First-principles data

Task: estimate the DFT (PBEsol) result for a (11-20)-oriented surface of Cr2NbMoN4 (chromium niobium molybdenum nitride) (space group P3m1) (5.6 Å film) (remark: doubtful).
Answer: density of electronic states g(E) within roughly 0.2 eV on either side of the Fermi level 0.658 states/eV per atom, near-EF spin polarization -8.32 % and maximum site-projected spin moment 1.113 μ_B

Task: estimate the DFT (PBEsol) result for a (100) film of TiVAl2 (about 8 Å thick ({110} on the underlying tetragonal axes), with In for the outermost Al).
Answer: density of electronic states g(E) within roughly 0.2 eV on either side of the Fermi level 0.820 states/eV per atom and maximum site-projected spin moment 0.092 μ_B

Q: What does PBEsol+D3(BJ) give for neutral interstitial O in Ga6N5As (space group Cm) (24-atom cell, from the pure elements) (remark: doubtful: it includes the strain energy of another functional's geometry)?
A: The formation energy is -0.2 eV.

Q: What does hybrid DFT (HSE06) give for Al4InAs3Sb2 (space group C2)?
A: The calculated band-gap energy is 1.8 eV.

Task: estimate the DFT (r2SCAN) result for Ni on the Pt site in Pt-Au compound PtAu (space group R-3m) (1 in 16).
Answer: ΔE_sub 0.3 eV

Q: What does vdW-DF-cx give for CoPdGe2Si2 (space group R3m)?
A: The density of electronic states g(E) within roughly 0.2 eV on either side of the Fermi level is 0.267 states/eV per atom.

Task: estimate the PET-MAD-S 1.6 (machine-learned potential) result for the (100) surface of Cd5S4Se (space group I-4) (4.6 Å film).
Answer: surface energy γ 0.6 J m⁻²

Task: estimate the hybrid DFT (HSE06) result for a (010)-oriented surface of CsLiCdO2 (cesium lithium cadmium oxide) (space group P-1) (16.9 Å film).
Answer: ionization energy 4.3 eV

Q: What does hybrid DFT (HSE06) give for a (110)-oriented surface of V-Pd compound VPd (space group P4/mmm) (3.8 Å film)?
A: The vacuum work function is 4.4 eV.

Task: estimate the DFT-LDA result for the (110) surface of Co (space group Fm-3m) (11.0 Å film).
Answer: net spin moment 1.6 Bohr magnetons per atom

Task: estimate the DFT (r2SCAN) result for the (110) surface of ZnInSn (space group F-43m) (18.6 Å film).
Answer: vacuum work function 4.2 eV

Q: What does DFT (r2SCAN) give for a neutral Mo vacancy (site 3 of 4) in TiMo7 (space group P4/mmm) (32-atom cell)?
A: The density of electronic states g(E) within roughly 0.4 eV on either side of the Fermi level is 0.680 states/eV per atom.